DFT results

HSE06 predicts that CrB-type NiB has a theoretical band gap of 0.00 eV. In experiments on it, the band gap is 0 eV (metallic, no gap). WC predicts that the (001) face of IrSiTe (#14) (thickness t = 5.8 Å) (remark: doubtful: it includes the strain energy of another functional's geometry) has a surface energy σ of 1.19 J/m². LDA predicts that CaGaBSnO6 (#146) has a formation energy of -2.33 eV/atom. r2SCAN+D3(BJ) predicts that TiHfTaSe6 (#8) has an average volume per atom of 23.0 A^3/atom. optB88-vdW predicts that Al5N2AsSb2 (#44) has a N(E) within ~0.4 eV of EF of 0.212 states/eV per atom. HSEsol predicts that BaCa2Mg (C2/m) has a N(E) within ~0.4 eV of EF of 0.904 states/eV per atom. LDA gives the (010) face of BiNbO4 (#15) (thickness t = 5.6 Å) (remark: doubtful: it includes the strain energy of another functional's geometry) a surface energy σ of 1.13 J/m². HSE06 predicts that the (10-10) face of Ba2NiF6 (#164) (thickness t = 9.9 Å) has an average nearest-neighbor distance of 2.167 Å, an extent of the slab's atomic coordinates along the surface normal of 8.500 Å and a separation of the closest pair of atoms of 1.954 Å. r2SCAN+rVV10 predicts that a neutral Fe-on-In antisite in Mn2FeInN (P4/mmm) (30-atom cell, from the pure elements) (remark: doubtful: it includes the strain energy of another functional's geometry) has an E_form of -0.26 eV. PBEsol gives the Mg_Ge defect in chalcopyrite CdGeAs2 (10% Mg substitution) (remark: doubtful) a total spin magnetic moment of the cell of 0.390 Bohr magnetons and a largest atomic spin magnetic moment of 0.025 Bohr magnetons. PET-MAD-S 1.6 (machine-learned potential) gives Cd substituting for In (site 6 of 6) in In6P2AsSb3 (Pmm2) (1 in 12) a substitution energy of 0.50 eV. LAK predicts that the neutral V_Se defect (site 2 of 3) in Sb4SSe3Te2 (#8) (30-atom supercell) (remark: doubtful: the cells may differ in a second way, such as a distortion that only some of them made, so their differences needn't come from the stated change) has a theoretical maximum bandgap in the neighbourhood of the Fermi energy of 0.399 eV and a theoretical E_gap (HOMO-LUMO) of 0.399 eV.